At the CHGNet 0.3.0 (machine-learned potential) level, kotulskite (PdTe) (P63/mmc) (remark: without LO-TO splitting) shows a highest zone-center phonon frequency of 119 cm⁻¹.
At the r2SCAN meta-GGA level, Ta<sub>2</sub>Pb (I4/mmm) (-1.2% biaxial strain in the (110) plane) (remark: without LO-TO splitting) shows a highest zone-center phonon frequency of 168 cm⁻¹.
At the r2SCAN meta-GGA level, ordered In<sub>0.8</sub>Al<sub>0.2</sub>Sb (I-4m2) (remark: without LO-TO splitting) shows a highest zone-center phonon frequency of 306 cm⁻¹.
At the DFT (PBEsol) level, In<sub>2</sub>B<sub>4</sub>As<sub>3</sub>Bi<sub>3</sub> (P3m1) (remark: without LO-TO splitting) shows a highest zone-center phonon frequency of 622 cm⁻¹.
According to PET-MAD-S 1.6 (machine-learned potential), NaGaIn<sub>2</sub>Cl<sub>6</sub> (R-3) (remark: without LO-TO splitting) has a highest zone-center phonon frequency of 297 cm⁻¹.
At the r2SCAN meta-GGA level, BaCa2S3 (Immm) (remark: without LO-TO splitting) shows a highest zone-center phonon frequency of 253 cm⁻¹.
At the r2SCAN meta-GGA level, Ag<sub>4</sub>Sn<sub>2</sub>S<sub>2</sub>Te<sub>3</sub>Se (P1) (remark: without LO-TO splitting) shows a highest zone-center phonon frequency of 283 cm⁻¹.
At the DFT (PBEsol) level, RuAuSn4 (P4/mmm) (remark: without LO-TO splitting) shows a highest zone-center phonon frequency of 183 cm⁻¹.